Simulation summary

Task: estimate the HISS result for Co₄Ga₃Mn in R3̄m (biaxially strained by -1.2% in the (0001) plane).
Answer: total magnetic moment per atom 1.4 Bohr magnetons per atom

Q: What does HISS give for HfMn₃Ti₂V₆ in Immm?
A: The theoretical band-gap energy is 0.0 eV.